Q: What does r2SCAN give for orthorhombic La3RhAg (Cmcm, orthorhombic)?
A: The interband imaginary permittivity ε″ at 0.5 eV is 84, the interband imaginary permittivity ε″ at 0.75 eV is 54, the interband imaginary permittivity ε″ at 1 eV is 37, the interband imaginary permittivity ε″ at 1.25 eV is 26, the interband imaginary permittivity ε″ at 1.5 eV is 22 and the interband imaginary permittivity ε″ at 2 eV is 16.

Task: estimate the r2SCAN result for SrIrZnGa2 (P4/mmm).
Answer: cell volume per atom 22.1 Å3/atom